Simulation summary

ordered Hf0.75Zr0.25SSe (space group P3m1), two-dimensional (2D) nanosheet, 1L by PBE0@PBE => E_vac − E_CBM 4.34 eV
chalcopyrite silver indium ditelluride (110) surface, 6.8-Å-thick slab by WC => IP 5.27 eV
Al1 Ga1 In1 Sb3 (space group Pmm2), Si_Sb defect (site 4 of 6), substituted fraction x = 1/12 by MACE-MPA-0 (machine-learned potential) => substitutional energy 1.01 eV
Ga2 In1 O6 Sc1 (space group P-3m1) by HSE03 => theoretical largest E_g near the Fermi energy 3.572 eV, theoretical HOMO-LUMO gap 3.572 eV